When tetragonal ZnP2(001) covered by orthorhombic Ag2BaSnSe4(001) is calculated with r²SCAN+rVV10, the work of separation W_sep is 0.75 J m⁻², the shortest distance across the interface is 2.44 Å and the dipole potential step across the interface is -0.07 eV.